DFT results

[DFT (LDA)] trigonal CuGaTe2 (copper gallium telluride) [P3m1, trigonal], (11-20)-oriented surface, 6.4 Å film: ionization potential = 5.02 eV
[HISS+SOC] BiAlO3, (001) film, about 10 Å thick (on the ordered crystal's own axes), with Y for the outermost Bi: ionization potential = 7.02 eV